Simulation summary

Formula & Space group & System & Functional & Remark & Isotropic ⁹¹Zr hyperfine coupling a [MHz] \\
\hline
m-zirconia & - & substitutional fluorine on the oxygen site complexed with an oxygen-site vacancy, charge 0, spin 1/2, on the O site with 4 Zr at a mean 2.21 Å and the O site with 3 Zr at a mean 2.09 Å, about C1 symmetry, nucleus: Zr with 5 O at 2.11 to 2.23 Å and 1 F at 2.23 Å, with the most spin & r2SCAN on HSE06 geometries & hardly checked against measurements for such a metal; much of the isotropic part may be the PAW potential's error; the isotropic part is numerically unsure by about 3 MHz; the orbital term is left out, and may be large; the isotropic part lacks core polarization; in a test radical the isotropic part was over 25% off the all-electron value & 33.4 \\
ordered Hf$_{0.5}$Zr$_{0.5}$O$_2$ & #7 & substitutional fluorine on the oxygen site, polar orthorhombic phase, Hf and Zr in alternate (001) planes, charge 0, spin 1/2, on the O site with 1 Hf and 2 Zr at a mean 2.11 Å, about C1 symmetry, nucleus: Zr with 6 O at 2.11 to 2.39 Å and 1 F at 2.20 Å, with the most spin & HSE06 & hardly checked against measurements for such a metal; much of the isotropic part may be the PAW potential's error; the isotropic part is numerically unsure by about 3 MHz; the orbital term is left out, and may be large; the isotropic part lacks core polarization & 88.7 \\